Relaxed structures from a DFT study of Hf on Si's site near the interface of Si4O5N2 on Si(001)

They can include metastable forms and reference structures, such as a clean host or a free molecule. Learned potentials proposed many of the starting structures, and made any amorphous part.

A periodic cell (H6HfN22O54Si153), relaxed in r2SCAN:
236
Lattice="11.5491 0 0 0 11.5491 0 -0.5436 -0.5228 28.8671" pbc="T T T"
O 10.925 7.396 0.192
O 0.415 11.405 0.339
O 3.319 11.353 0.347
Si 10.318 11.463 0.509
Si 9.179 3.795 0.59
O 5.139 6.041 0.58
Si 4.587 7.563 0.645
Si 4.962 11.279 0.65
Si 5.085 3.26 0.846
Si 2.187 3.549 0.841
Si 9.477 7.495 1.031
Si 2.294 7.598 1.043
Si 1.866 11.377 1.156
O 5.6 8.091 1.809
Si 9.552 1.788 1.862
Si 5.462 5.233 2.015
Si 9.562 9.619 1.981
Si 1.823 5.557 2.1
Si 5.48 1.463 2.178
Si 9.432 5.522 2.195
Si 5.556 9.672 2.289
Si 1.889 1.796 2.368
Si 1.831 9.435 2.393
Si 7.583 1.714 3.3
Si 7.416 5.587 3.378
Si 7.628 9.66 3.407
Si 11.359 1.857 3.455
Si 3.69 5.578 3.542
Si 11.416 5.57 3.457
Si 11.351 9.467 3.528
Si 3.743 1.696 3.731
Si 3.711 9.563 3.746
Si 7.513 3.657 4.741
Si 7.516 7.593 4.69
Si 7.585 -0.074 4.849
Si 11.364 7.51 4.828
Si 11.372 11.445 4.813
Si 3.726 3.695 4.947
Si 11.39 3.71 4.884
Si 3.724 7.522 4.899
Si 3.674 11.408 5.11
Si 9.414 7.53 6.142
Si 5.671 3.676 6.236
Si 9.425 3.702 6.177
Si 1.75 7.535 6.197
Si 5.671 7.552 6.193
Si 9.486 11.435 6.213
Si 1.763 3.685 6.253
Si 1.68 11.425 6.277
Si 5.684 11.403 6.268
Si 9.432 5.63 7.549
Si 9.453 9.469 7.523
Si 1.741 1.778 7.622
Si 5.646 1.764 7.607
Si 9.467 1.79 7.58
Si 1.76 5.63 7.589
Si 5.67 5.628 7.566
Si 1.721 9.466 7.553
Si 5.647 9.46 7.581
Si 3.697 1.749 8.927
Si 3.715 5.631 8.921
Si 11.368 5.629 8.932
Si 3.665 9.483 8.88
Si 7.561 9.477 8.933
Si 11.368 9.475 8.914
Si -0.17 1.775 8.963
Si 7.554 1.753 8.954
Si 7.553 5.629 8.96
Si -0.161 -0.168 10.314
Si 3.677 -0.176 10.285
Si 7.542 -0.166 10.328
Si -0.16 3.691 10.296
Si 3.701 3.673 10.261
Si 7.54 3.677 10.276
Si -0.161 7.579 10.282
Si 3.676 7.588 10.263
Si 7.552 7.573 10.297
Si 9.451 3.638 11.616
Si 1.787 3.651 11.633
Si 5.616 3.679 11.623
Si 9.481 7.598 11.641
Si 5.6 7.652 11.615
Si 1.779 -0.179 11.684
Si 5.582 -0.169 11.662
Si 9.472 -0.162 11.687
Si 1.762 7.55 11.658
Si 9.494 5.602 12.842
Si 5.555 5.684 12.843
Si 5.582 1.753 13.006
Si 1.769 5.576 12.961
Si 1.761 1.748 13.054
Si 9.456 1.756 13.052
Si 1.818 9.455 13.076
Si 5.632 9.516 13.11
Si 9.464 9.489 13.079
Si 7.529 5.765 14.041
Si -0.202 5.419 14.242
Si 3.713 5.658 14.298
Si -0.173 1.699 14.431
Si 7.494 1.718 14.376
Si 3.696 1.805 14.421
Si -0.136 9.409 14.396
Si 3.728 9.451 14.519
Si 7.57 9.618 14.516
Si 7.341 3.849 15.284
Si -0.114 7.346 15.512
Si 7.541 7.539 15.586
Si 3.628 3.792 15.736
Si -0.171 -0.245 15.799
Si 3.76 -0.105 15.798
Si -0.255 3.596 15.831
Si 3.753 7.461 15.854
Si 7.633 -0.018 16.052
Si 9.076 3.841 16.75
Si 5.633 4.441 16.791
Si 9.499 7.062 16.76
Si 1.706 6.839 16.886
Si 5.79 6.793 16.943
Si 1.769 0.207 16.981
H 1.749 1.705 16.972
Si 1.716 4.35 17.047
Si 5.592 -0.045 17.308
N 9.294 5.41 17.411
Si 9.691 -0.055 17.464
O 8.312 2.742 17.783
O 1.403 7.782 18.197
O 5.375 10.105 18.203
O 6.049 3.952 18.339
N 5.653 1.339 18.43
N 9.779 7.622 18.393
O 9.464 10.216 18.438
O 10.252 1.074 18.542
O 1.993 3.717 18.545
O 6.278 6.973 18.506
Si 6.902 2.595 18.603
Si 9.7 6.002 18.943
Si 1.857 -0.051 19.299
Si 9.389 8.92 19.397
O 11.122 5.435 19.474
O 3.436 8.648 19.548
Si 4.437 9.931 19.544
N 3.563 -0.115 19.605
Si 1.827 8.352 19.635
Si 4.537 1.312 19.791
N 1.055 1.483 19.926
Si 7.133 7.069 19.883
N 1.178 9.972 19.901
Si 10.883 1.288 20.041
Si 1.923 3.039 20.021
N 7.804 8.667 20.003
O 7.387 2.33 20.114
N 8.486 5.945 20.123
N 3.484 2.523 20.567
O 1.358 7.106 20.659
O 10.392 8.996 20.721
O 7.564 -0.293 20.788
Si 0.445 5.708 20.822
O 5.42 9.704 20.808
O 10.12 2.47 20.851
H 6.146 6.846 20.94
O 10.685 -0.035 20.954
O 1.323 4.295 20.971
Si 7.026 9.751 21.057
Si -0.038 10.131 21.1
Si 7.034 1.183 21.229
N 5.357 1.143 21.347
Si 9.017 5.673 21.729
N 10.753 5.894 22.047
H 2.893 0.529 22.086
Si 3.874 1.617 22.074
Si 9.219 2.69 22.204
O 8.606 4.177 22.178
O 7.976 1.663 22.449
O 0.783 10.128 22.508
O 8.113 6.716 22.577
O 7.335 9.294 22.595
Si 7.248 7.849 23.328
O 5.662 7.46 23.384
O 10.145 2.513 23.497
O 3.942 2.066 23.643
H 1.349 4.874 23.739
Si 10.953 6.193 23.741
Si 1.057 10.802 23.981
O -0.137 0.312 24.08
O 10.756 7.766 24.132
N 0.878 5.547 24.329
O 3.266 8.171 24.328
O 2.461 0.003 24.367
H 7.091 4.404 24.416
O 9.646 5.538 24.488
Si 10.581 1.531 24.691
Si 4.732 7.572 24.704
Si 3.561 1.078 24.924
N 7.845 7.8 24.935
N 0.899 9.51 25.079
N 7.115 5 25.232
Si 8.395 6.141 25.347
O 4.896 0.312 25.445
O 4.601 6.091 25.404
Si 10.914 8.827 25.355
O 9.779 9.966 25.422
Si 2.238 8.584 25.538
O 9.322 0.966 25.561
O -0.03 2.416 25.633
N 5.402 8.682 25.838
Si 1.363 5.675 25.985
Si 7.082 8.906 26.047
N 7.291 10.638 26.037
O 3.037 1.999 26.149
Si 8.931 -0.459 26.239
Si 5.726 5.21 26.214
O 1.918 7.164 26.244
O 2.377 4.481 26.447
O 2.989 9.496 26.63
Si 5.941 -0.005 26.671
N 5.049 3.755 26.847
O 10.905 8.099 26.792
Si 3.362 3.333 27.049
N 0.014 5.468 26.99
N 8.899 6.254 26.967
Hf -0.447 3.491 27.183
Si 4.466 9.173 27.182
O 6.499 1.395 27.299
O 6.306 6.109 27.449
Si 10.482 6.675 27.449
O 7.473 8.46 27.568
O 9.266 -0.455 27.833
N 5.123 10.602 27.905
Si 5.981 2.793 27.986
Si 7.639 6.874 27.973
O 9.445 3.23 28.059
O 4.344 7.947 28.216
O 0.492 2.701 28.63
H 1.227 7.301 28.555
N 3.084 3.005 28.75
O 7.169 3.558 28.782

A periodic cell (H6HfN22O54Si153, charge -1, net moment 1 μB), relaxed in r2SCAN:
236
Lattice="11.5491 0 0 0 11.5491 0 -0.5436 -0.5228 28.8671" pbc="T T T"
O 10.911 7.396 0.197
O 0.409 11.402 0.326
O 3.306 11.352 0.341
Si 10.312 11.464 0.515
Si 9.167 3.793 0.6
O 5.129 6.041 0.582
Si 4.573 7.562 0.648
Si 4.949 11.281 0.658
Si 2.185 3.547 0.848
Si 5.085 3.264 0.857
Si 9.464 7.496 1.042
Si 2.283 7.595 1.05
Si 1.855 11.377 1.155
O 5.595 8.097 1.798
Si 9.537 1.785 1.867
Si 5.455 5.236 2.022
Si 9.55 9.623 1.986
Si 1.81 5.553 2.104
Si 5.471 1.463 2.181
Si 9.419 5.52 2.201
Si 5.548 9.674 2.292
Si 1.876 1.795 2.369
Si 1.82 9.437 2.396
Si 7.572 1.713 3.303
Si 7.405 5.59 3.385
Si 7.618 9.661 3.412
Si 11.347 1.855 3.457
Si 3.679 5.576 3.545
Si 11.404 5.571 3.461
Si 11.34 9.467 3.533
Si 3.731 1.698 3.731
Si 3.702 9.562 3.748
Si 7.497 3.658 4.747
Si 7.507 7.595 4.7
Si 11.351 7.51 4.836
Si 11.362 11.444 4.821
Si 7.576 -0.074 4.855
Si 11.376 3.709 4.888
Si 3.71 7.521 4.905
Si 3.712 3.695 4.952
Si 3.664 11.409 5.111
Si 5.657 3.68 6.243
Si 9.41 3.702 6.181
Si 1.737 7.535 6.204
Si 9.404 7.53 6.151
Si 5.658 7.553 6.2
Si 9.475 11.433 6.221
Si 1.749 3.686 6.257
Si 1.672 11.422 6.282
Si 5.673 11.404 6.273
Si 9.441 9.469 7.528
Si 1.73 1.778 7.625
Si 5.632 1.766 7.611
Si 9.455 1.791 7.582
Si 1.746 5.63 7.592
Si 5.654 5.629 7.57
Si 9.423 5.629 7.553
Si 1.711 9.464 7.561
Si 5.632 9.462 7.586
Si 3.684 1.749 8.933
Si 3.7 5.633 8.929
Si 11.356 5.628 8.938
Si 3.654 9.483 8.892
Si 7.548 9.479 8.938
Si 11.355 9.475 8.92
Si 7.541 1.754 8.957
Si 11.366 1.774 8.967
Si 7.54 5.631 8.963
Si -0.176 -0.166 10.321
Si 3.663 -0.175 10.295
Si 7.527 -0.166 10.334
Si -0.17 3.69 10.303
Si 3.687 3.674 10.268
Si 7.526 3.678 10.28
Si -0.173 7.579 10.288
Si 3.662 7.586 10.276
Si 7.538 7.574 10.302
Si 1.775 3.65 11.639
Si 9.438 3.637 11.62
Si 5.603 3.68 11.627
Si 9.468 7.601 11.643
Si 5.588 7.652 11.62
Si 1.764 -0.177 11.69
Si 5.568 -0.168 11.668
Si 9.458 -0.161 11.692
Si 1.749 7.551 11.663
Si 9.481 5.604 12.845
Si 5.542 5.683 12.849
Si 5.568 1.754 13.011
Si 1.756 5.577 12.965
Si 1.749 1.748 13.062
Si 9.441 1.756 13.058
Si 1.804 9.455 13.078
Si 5.619 9.517 13.116
Si 9.448 9.49 13.085
Si 7.517 5.763 14.048
Si -0.215 5.421 14.248
Si 3.699 5.66 14.306
Si -0.188 1.701 14.439
Si 7.478 1.719 14.384
Si 3.685 1.806 14.428
Si -0.149 9.409 14.401
Si 3.712 9.451 14.525
Si 7.556 9.617 14.526
Si 7.326 3.849 15.294
Si -0.128 7.348 15.518
Si 7.524 7.537 15.593
Si 3.615 3.793 15.743
Si -0.188 -0.245 15.804
Si 3.748 -0.104 15.804
Si -0.268 3.599 15.836
Si 3.737 7.463 15.861
Si 7.62 -0.021 16.057
Si 9.064 3.841 16.755
Si 5.618 4.442 16.799
Si 9.484 7.064 16.762
Si 1.692 6.837 16.888
Si 5.774 6.79 16.947
Si 1.754 0.21 16.984
H 1.728 1.708 16.992
Si 1.702 4.354 17.048
Si 5.581 -0.046 17.31
N 9.278 5.412 17.419
Si 9.676 -0.054 17.465
O 8.301 2.747 17.799
O 1.389 7.779 18.205
O 5.365 10.107 18.217
N 5.642 1.337 18.44
O 6.033 3.951 18.351
N 9.766 7.623 18.4
O 6.263 6.974 18.515
O 9.454 10.221 18.451
O 10.236 1.074 18.552
Si 6.889 2.597 18.609
O 1.978 3.722 18.553
Si 9.686 6.003 18.946
Si 1.843 -0.051 19.299
Si 9.377 8.922 19.401
O 11.107 5.436 19.484
N 3.548 -0.115 19.616
Si 1.813 8.352 19.639
O 3.423 8.649 19.561
Si 4.423 9.932 19.552
Si 4.523 1.311 19.795
N 1.041 1.484 19.934
Si 7.121 7.07 19.886
N 1.164 9.972 19.907
Si 10.87 1.288 20.045
Si 1.908 3.04 20.024
N 7.791 8.669 20.011
O 7.371 2.332 20.124
N 8.474 5.947 20.13
N 3.47 2.523 20.573
O 1.345 7.107 20.669
O 10.378 8.997 20.73
O 7.55 -0.292 20.798
Si 0.433 5.708 20.828
O 5.406 9.704 20.818
O 10.105 2.47 20.858
H 6.138 6.847 20.948
O 10.674 -0.033 20.964
O 1.31 4.295 20.98
Si 7.013 9.751 21.063
Si -0.051 10.132 21.104
Si 7.018 1.184 21.235
N 5.341 1.143 21.355
Si 9.005 5.674 21.733
H 2.875 0.53 22.092
Si 3.857 1.617 22.078
N 10.74 5.893 22.054
Si 9.203 2.69 22.208
O 8.593 4.178 22.184
O 7.959 1.665 22.456
O 0.771 10.128 22.513
O 8.102 6.716 22.585
O 7.323 9.293 22.602
Si 7.236 7.849 23.334
O 5.649 7.459 23.389
O 10.129 2.512 23.501
O 3.926 2.066 23.648
H 1.331 4.866 23.746
Si 10.94 6.191 23.748
Si 1.042 10.803 23.986
O -0.153 0.311 24.084
O 10.745 7.765 24.138
N 0.867 5.545 24.334
O 3.253 8.17 24.329
O 2.444 0.006 24.372
H 7.08 4.405 24.418
O 9.632 5.537 24.494
Si 10.564 1.53 24.695
Si 4.719 7.571 24.709
Si 3.547 1.08 24.93
N 7.832 7.8 24.939
N 0.885 9.51 25.083
N 7.102 5.001 25.235
O 4.882 0.31 25.445
O 4.589 6.089 25.405
Si 8.382 6.141 25.354
Si 10.901 8.826 25.361
O 9.766 9.966 25.425
Si 2.226 8.585 25.54
O 9.304 0.963 25.562
O -0.046 2.415 25.634
N 5.388 8.681 25.84
Si 1.352 5.674 25.992
N 7.277 10.637 26.039
Si 7.068 8.905 26.052
Si 8.917 -0.461 26.246
O 3.024 2.001 26.153
Si 5.714 5.209 26.219
O 1.905 7.165 26.245
O 2.366 4.481 26.451
O 2.977 9.5 26.627
Si 5.927 -0.006 26.675
N 5.038 3.755 26.847
O 10.891 8.099 26.797
N 0.002 5.47 26.994
N 8.886 6.254 26.972
Si 3.353 3.333 27.058
Hf -0.45 3.489 27.191
Si 4.452 9.173 27.187
O 6.486 1.395 27.295
O 6.294 6.113 27.448
Si 10.469 6.675 27.456
O 7.46 8.459 27.571
O 9.254 -0.457 27.836
N 5.11 10.601 27.906
Si 5.974 2.794 27.99
Si 7.628 6.874 27.983
O 9.453 3.221 28.077
O 4.322 7.941 28.21
O 0.511 2.693 28.613
H 1.218 7.3 28.561
N 3.085 3.007 28.756
O 7.172 3.566 28.756

A periodic cell (H6HfN22O54Si153), relaxed in r2SCAN:
236
Lattice="11.5491 0 0 0 11.5491 0 -0.5436 -0.5228 28.8671" pbc="T T T"
O 10.932 7.331 0.171
Si 2.11 3.853 0.367
O 0.368 11.292 0.358
O 3.249 11.287 0.383
Si 10.274 11.395 0.542
O 5.212 6.061 0.582
Si 4.587 7.553 0.648
Si 9.254 3.739 0.688
Si 4.901 11.275 0.653
Si 5.138 3.335 0.774
Si 9.479 7.431 1.01
Si 2.295 7.51 1.046
O 1.654 2.468 1.089
Si 1.803 11.176 1.206
O 5.573 8.106 1.818
Si 9.462 1.704 1.92
Si 5.478 5.25 2.029
Si 9.526 9.549 1.991
Si 5.389 1.51 2.12
Si 1.825 5.498 2.092
Si 9.377 5.498 2.241
Si 5.522 9.683 2.305
Si 1.69 1.546 2.443
Si 1.797 9.277 2.426
Si 7.48 1.687 3.31
Si 11.399 5.523 3.447
Si 7.386 5.591 3.431
Si 7.593 9.636 3.424
Si 3.677 5.57 3.535
Si 11.308 9.402 3.548
Si 11.223 1.768 3.556
Si 3.645 1.732 3.674
Si 3.677 9.546 3.757
Si 7.477 7.59 4.729
Si 7.466 3.635 4.756
Si 11.331 7.451 4.845
Si 3.681 3.695 4.943
Si 11.342 3.68 4.899
Si 3.699 7.507 4.911
Si 11.303 11.363 4.873
Si 7.526 11.454 4.863
Si 3.614 11.429 5.071
Si 5.622 3.659 6.243
Si 9.38 3.686 6.194
Si 1.721 7.513 6.205
Si 5.631 7.538 6.222
Si 9.382 7.503 6.164
Si 9.416 11.397 6.249
Si 1.723 3.672 6.258
Si 1.645 11.406 6.285
Si 5.616 11.39 6.262
Si 5.606 1.747 7.611
Si 1.708 1.764 7.626
Si 9.433 1.771 7.591
Si 1.725 5.613 7.6
Si 5.631 5.609 7.582
Si 9.389 5.609 7.571
Si 1.693 9.448 7.56
Si 9.406 9.439 7.551
Si 5.596 9.455 7.592
Si 3.662 1.736 8.935
Si 3.678 5.617 8.936
Si 11.334 5.618 8.943
Si 3.627 9.47 8.898
Si 7.512 9.463 8.948
Si 11.337 9.467 8.92
Si 7.517 1.739 8.959
Si 11.348 1.764 8.97
Si 7.511 5.615 8.979
Si -0.187 -0.176 10.322
Si 3.647 -0.184 10.296
Si 7.512 -0.176 10.337
Si -0.187 3.681 10.304
Si 3.671 3.66 10.271
Si 7.508 3.661 10.287
Si -0.189 7.572 10.289
Si 3.644 7.577 10.278
Si 7.512 7.562 10.312
Si 1.76 3.645 11.641
Si 9.425 3.63 11.622
Si 5.587 3.669 11.633
Si 5.566 7.646 11.63
Si 9.451 7.596 11.645
Si 1.752 -0.183 11.695
Si 5.554 -0.174 11.671
Si 9.446 -0.166 11.692
Si 1.732 7.547 11.671
Si 9.471 5.599 12.844
Si 5.53 5.676 12.85
Si 5.561 1.747 13.016
Si 1.749 5.571 12.967
Si 1.742 1.745 13.063
Si 9.437 1.752 13.058
Si 1.795 9.454 13.088
Si 5.61 9.514 13.12
Si 9.443 9.487 13.085
Si 7.507 5.766 14.041
Si -0.222 5.422 14.243
Si 3.693 5.655 14.306
Si -0.19 1.701 14.438
Si 7.477 1.718 14.381
Si 3.678 1.804 14.43
Si -0.158 9.416 14.408
Si 3.709 9.453 14.529
Si 7.553 9.621 14.522
Si 7.328 3.851 15.284
Si -0.126 7.349 15.512
Si 7.525 7.542 15.586
Si 3.618 3.793 15.746
Si -0.181 -0.234 15.814
Si 3.752 -0.103 15.808
Si -0.264 3.603 15.831
Si 3.741 7.46 15.857
Si 7.634 -0.013 16.058
Si 9.072 3.85 16.74
Si 5.627 4.444 16.799
Si 9.486 7.069 16.756
Si 1.695 6.849 16.888
Si 5.78 6.797 16.948
Si 1.764 0.214 16.992
H 1.743 1.712 16.979
Si 1.706 4.357 17.05
Si 5.597 -0.037 17.305
N 9.283 5.418 17.406
Si 9.691 -0.03 17.486
O 8.315 2.747 17.771
O 1.403 7.812 18.189
O 5.386 10.115 18.203
O 6.056 3.961 18.345
N 5.666 1.35 18.422
N 9.775 7.628 18.387
O 9.48 10.229 18.447
O 1.985 3.719 18.545
O 6.274 6.983 18.508
O 10.242 1.101 18.573
Si 6.914 2.605 18.602
Si 9.697 6.007 18.936
Si 1.863 -0.039 19.31
Si 9.395 8.926 19.395
O 11.127 5.441 19.453
O 3.447 8.663 19.546
Si 4.448 9.945 19.544
N 3.574 -0.101 19.601
Si 1.837 8.369 19.63
Si 4.552 1.325 19.78
N 1.06 1.49 19.943
Si 7.135 7.079 19.882
N 1.19 9.983 19.916
Si 1.929 3.046 20.024
N 7.809 8.679 20
Si 10.889 1.301 20.07
O 7.418 2.346 20.108
N 8.485 5.948 20.118
N 3.496 2.534 20.558
O 1.374 7.113 20.642
O 10.402 8.994 20.717
O 7.585 -0.272 20.78
Si 0.452 5.723 20.798
O 5.434 9.726 20.808
O 10.164 2.476 20.929
H 6.15 6.858 20.941
O 10.677 -0.036 20.955
O 1.329 4.31 20.966
Si 7.042 9.774 21.05
Si -0.04 10.137 21.103
Si 7.064 1.206 21.227
N 5.384 1.166 21.33
Si 9.025 5.69 21.724
N 10.761 5.935 22.015
H 2.926 0.531 22.075
Si 3.899 1.625 22.058
O 8.633 4.196 22.198
Si 9.249 2.709 22.272
O 7.997 1.68 22.46
O 0.761 10.157 22.52
O 8.124 6.745 22.562
O 7.365 9.328 22.588
Si 7.267 7.883 23.317
O 5.676 7.514 23.363
O 3.98 2.068 23.624
O 10.13 2.562 23.608
H 1.408 4.974 23.629
Si 10.978 6.249 23.699
Si 1.034 10.841 23.986
O -0.158 0.352 24.11
O 10.771 7.813 24.124
N 0.923 5.614 24.245
O 2.445 0.036 24.341
H 7.151 4.431 24.337
O 3.28 8.214 24.304
O 9.685 5.58 24.444
Si 4.742 7.6 24.68
Si 10.578 1.556 24.787
Si 3.577 1.077 24.892
N 7.862 7.822 24.923
N 7.158 5.033 25.148
N 0.899 9.549 25.086
O 4.629 6.101 25.344
Si 8.433 6.164 25.304
O 4.878 0.265 25.421
Si 10.919 8.857 25.365
O 9.78 9.99 25.449
Si 2.249 8.624 25.513
O 9.302 0.981 25.626
O -0.009 2.355 25.789
N 5.406 8.675 25.848
Si 1.409 5.715 25.892
Si 7.088 8.9 26.049
N 7.279 10.627 26.045
O 3.077 2.027 26.099
Si 5.777 5.227 26.131
O 1.943 7.197 26.212
Si 8.911 -0.456 26.275
O 2.438 4.515 26.309
O 2.996 9.518 26.618
Si 5.911 -0.034 26.663
N 5.143 3.757 26.747
O 10.911 8.12 26.799
Si 3.451 3.386 26.933
N 0.044 5.504 26.885
N 8.924 6.244 26.931
Si 4.458 9.163 27.185
O 6.462 1.364 27.268
Hf -0.198 3.559 27.295
O 6.33 6.105 27.392
Si 10.5 6.676 27.418
O 7.493 8.444 27.564
O 9.221 -0.47 27.873
Si 6.088 2.818 27.916
Si 7.662 6.852 27.941
N 5.091 10.593 27.916
O 4.318 7.935 28.213
O 7.475 3.447 28.482
N 3.181 3.134 28.625
O 9.998 3.246 28.574
H 1.224 7.228 28.559

A periodic cell (H6HfN22O54Si153), relaxed in r2SCAN:
236
Lattice="11.5491 0 0 0 11.5491 0 -0.5436 -0.5228 28.8671" pbc="T T T"
O 10.887 7.465 0.163
O 0.505 11.249 0.194
Si 10.415 11.16 0.22
O 3.347 11.332 0.333
Si 9.345 3.95 0.557
O 5.14 6.037 0.596
Si 4.987 11.259 0.637
Si 4.567 7.55 0.668
Si 5.162 3.285 0.825
Si 2.171 3.564 0.752
O 9.674 0.885 0.875
Si 9.455 7.466 1.051
Si 2.276 7.597 1.054
Si 1.882 11.333 1.107
O 5.58 8.09 1.826
Si 9.575 9.589 1.922
Si 9.46 2.077 1.984
Si 5.467 5.244 2.039
Si 1.809 5.546 2.087
Si 5.466 1.478 2.16
Si 1.813 1.8 2.268
Si 9.385 5.549 2.269
Si 5.557 9.676 2.294
Si 1.84 9.438 2.408
Si 7.511 1.808 3.358
Si 7.381 5.653 3.433
Si 7.64 9.712 3.379
Si 11.337 1.911 3.468
Si 3.67 5.586 3.542
Si 11.407 5.588 3.468
Si 11.34 9.485 3.506
Si 3.676 1.721 3.657
Si 3.714 9.581 3.758
Si 7.5 7.663 4.709
Si 11.34 -0.078 4.795
Si 7.562 -0.03 4.843
Si 7.465 3.723 4.795
Si 11.354 7.538 4.827
Si 3.693 3.698 4.933
Si 11.385 3.744 4.911
Si 3.712 7.537 4.903
Si 3.643 11.454 5.081
Si 9.403 7.561 6.148
Si 9.461 -0.084 6.211
Si 9.406 3.731 6.192
Si 1.736 7.562 6.201
Si 5.651 7.592 6.208
Si 1.654 -0.098 6.261
Si 5.652 -0.109 6.255
Si 1.752 3.713 6.271
Si 5.62 3.71 6.26
Si 9.435 9.501 7.526
Si 1.72 1.796 7.626
Si 5.622 1.788 7.615
Si 9.448 1.815 7.588
Si 1.746 5.66 7.6
Si 5.638 5.663 7.579
Si 9.416 5.66 7.559
Si 1.702 9.497 7.552
Si 5.611 9.503 7.585
Si 3.674 1.769 8.937
Si 3.693 5.664 8.94
Si 11.351 5.654 8.941
Si 3.639 9.514 8.891
Si 7.535 9.507 8.931
Si 11.35 9.502 8.916
Si 7.533 1.776 8.961
Si 11.361 1.796 8.971
Si 7.529 5.65 8.965
Si 3.656 -0.15 10.299
Si -0.179 -0.145 10.323
Si 7.522 -0.144 10.336
Si -0.177 3.713 10.305
Si 3.68 3.697 10.27
Si 7.519 3.7 10.288
Si -0.178 7.605 10.286
Si 3.653 7.618 10.275
Si 7.528 7.598 10.296
Si 1.768 3.671 11.646
Si 5.594 3.699 11.637
Si 9.434 3.657 11.627
Si 9.458 7.616 11.64
Si 5.58 7.674 11.622
Si 1.759 -0.159 11.697
Si 5.562 -0.149 11.674
Si 9.453 -0.144 11.694
Si 1.742 7.571 11.667
Si 9.477 5.624 12.853
Si 5.534 5.708 12.856
Si 5.561 1.771 13.022
Si 1.751 5.597 12.973
Si 1.743 1.766 13.068
Si 9.44 1.771 13.064
Si 1.804 9.47 13.085
Si 5.613 9.533 13.12
Si 9.445 9.502 13.081
Si 7.511 5.782 14.052
Si -0.218 5.439 14.257
Si 3.692 5.68 14.315
Si -0.188 1.711 14.446
Si 7.476 1.732 14.387
Si 3.675 1.816 14.441
Si -0.152 9.415 14.394
Si 3.711 9.461 14.533
Si 7.552 9.627 14.52
Si 7.325 3.864 15.294
Si -0.128 7.365 15.53
Si 7.524 7.554 15.603
Si 3.61 3.811 15.747
Si -0.184 -0.249 15.799
Si 3.737 -0.101 15.818
Si -0.268 3.611 15.842
Si 3.733 7.477 15.882
Si 7.614 -0.016 16.054
Si 9.064 3.858 16.755
Si 5.617 4.445 16.806
Si 9.485 7.086 16.778
Si 1.682 6.874 16.926
Si 1.745 0.176 17.014
H 1.722 1.674 17.025
Si 5.776 6.797 16.96
Si 1.702 4.371 17.06
Si 5.577 -0.056 17.317
Si 9.674 -0.063 17.449
N 9.287 5.429 17.415
O 8.3 2.757 17.785
O 1.365 7.826 18.234
O 5.365 10.098 18.224
N 5.643 1.333 18.429
O 6.033 3.946 18.352
N 9.774 7.634 18.418
O 10.261 1.103 18.477
O 1.992 3.709 18.544
O 6.277 6.959 18.522
O 9.444 10.231 18.458
Si 6.893 2.589 18.604
Si 9.709 6.004 18.948
Si 1.846 -0.063 19.343
Si 9.374 8.933 19.422
O 11.142 5.44 19.456
N 3.557 -0.121 19.621
O 3.409 8.653 19.572
Si 4.426 9.922 19.565
Si 1.799 8.363 19.688
Si 4.536 1.304 19.794
N 1.048 1.483 19.929
Si 7.139 7.041 19.895
Si 10.869 1.324 19.981
Si 1.931 3.029 20.018
N 7.794 8.644 20.026
N 1.173 9.983 20.025
O 7.389 2.296 20.107
N 8.496 5.914 20.127
N 3.49 2.517 20.566
O 1.348 7.094 20.687
O 7.549 -0.332 20.816
O 10.11 2.52 20.778
Si 0.453 5.681 20.817
O 10.36 9.036 20.763
O 5.405 9.677 20.831
O 10.597 0.009 20.876
O 1.337 4.28 20.966
H 6.157 6.802 20.954
Si 7.011 9.714 21.089
Si 7.036 1.156 21.23
Si -0.109 10.208 21.151
N 5.359 1.132 21.348
Si 9.026 5.623 21.728
N 10.762 5.805 22.038
H 2.878 0.545 22.092
Si 3.879 1.613 22.076
Si 9.246 2.656 22.167
O 8.611 4.136 22.208
O 8.001 1.636 22.431
O 8.133 6.673 22.579
O 7.327 9.24 22.623
O 0.565 10.398 22.623
Si 7.256 7.785 23.341
O 10.242 2.384 23.395
O 5.672 7.393 23.386
O 3.971 2.053 23.646
Si 10.988 6.074 23.728
H 1.294 4.639 23.831
O 10.868 7.661 24.046
Si 1.038 10.906 24.113
O 3.264 8.104 24.309
O 2.542 -0.056 24.357
H 7.107 4.323 24.378
N 0.879 5.399 24.354
O 9.661 5.48 24.485
O 0.074 0.547 24.594
Si 4.72 7.488 24.693
Si 10.432 1.603 24.789
Si 3.597 1.056 24.921
N 7.851 7.697 24.955
O 9.753 9.895 25.039
N 0.895 9.495 25.056
N 7.132 4.899 25.21
Si 10.908 8.782 25.207
Si 8.403 6.041 25.346
O 4.929 0.292 25.445
O 9.122 0.837 25.365
O 4.607 5.995 25.363
Si 2.225 8.547 25.5
O 10.784 2.712 25.881
N 5.383 8.572 25.851
Si 1.356 5.607 26.006
N 7.272 10.499 26.009
Si 8.925 10.917 26.009
O 3.01 1.977 26.12
Si 7.058 8.778 26.067
Si 5.729 5.117 26.174
O 1.845 7.138 26.188
O 2.448 4.502 26.47
O 2.981 9.445 26.603
Si 5.964 -0.085 26.66
O 10.753 8.122 26.678
N 5.077 3.66 26.809
Si 3.377 3.296 27.031
N 0.019 5.504 27.046
N 8.923 6.072 26.993
Si 4.447 9.113 27.174
O 6.519 1.297 27.312
O 6.298 6.019 27.414
Si 10.47 6.723 27.425
Hf 10.667 3.742 27.476
O 9.504 10.734 27.51
O 7.501 8.323 27.568
Si 6.088 2.755 27.937
N 5.132 10.532 27.887
Si 7.631 6.738 27.988
O 4.318 7.905 28.223
O 7.439 3.505 28.423
O 0.47 2.881 28.485
H 1.22 7.323 28.563
N 3.128 2.973 28.735
